Computed values

compound & space group & theory & result \\
\hline
Mg6Rh5Sn & Immm & r2SCAN & occupation n_4d per Rh atom 8.9; barycentre of the filled part of the Rh 4d band referenced to the Fermi energy -2.10 eV; occupation n_5s per Sn atom 1.6; barycentre of the filled part of the Sn 5s band referenced to the Fermi energy -8.24 eV; occupation n_5p per Sn atom 3.5; barycentre of the filled part of the Sn 5p band referenced to the Fermi energy -3.62 eV \\
tetragonal Al$_8$Ag$_4$Ca & I4/mmm & r2SCAN & unscreened Drude plasma frequency ħω_p 4.71 eV; lowest plasmon energy 13.61 eV; plasmonic figure of merit −ε′/ε″ at 633 nm 0.24; absorptance averaged over the solar spectrum in the opaque limit 31 %; visible light transmittance of a 10 nm film 11 %; spectral width of the hyperbolic regime 0.00 eV \\
monoclinic BaGe$_7$N$_{10}$ & Pc & r2SCAN shifted to the HSE06 gap & index of refraction at 589 nm for light polarized 32° from the c-axis 2.13; n$_b$(589 nm) 2.14; principal refractive index at 589 nm (16° from a) 2.17 \\
monoclinic Pt$_3$LaGe$_2$ & C2/m & r2SCAN & nearest-neighbour Pt–Ge distance 2.42 Å; nearest-neighbour La–Ge distance 3.15 Å; nearest-neighbour La–Pt distance 3.18 Å \\